{"formula": "Cr2C(1 1 1)", "sg": "Pbcn, #60", "xc": "r²SCAN", "work function [eV]": 3.76}